DFT results

CsLaSnF6 (space group P321) by PET-MAD-S 1.6 (machine-learned potential) => c44 16.36 GPa, maximum phonon frequency at Γ (simulation cell) 407.1 1/cm, ν_VRH 0.334, polycrystalline longitudinal elastic wave velocity vl 3.665 km/s, transverse sound velocity vt of the polycrystalline aggregate 1.831 km/s, Debye temperature ΘD from the average sound velocity 235.4 K
(010)-oriented Ca2HfPbO6 surface (space group P21/c), t_film = 8.7 Å by r²SCAN+rVV10 => EA 4.3 eV